DFT results

* LiNi(SO4)F in P-1, at 300 K: r²SCAN+U wavenumber below which modes carry 50% of the heat in a polycrystal with 100 nm grains 74 1/cm, wavenumber below which modes carry 90% of the heat in a polycrystal with 100 nm grains 203 1/cm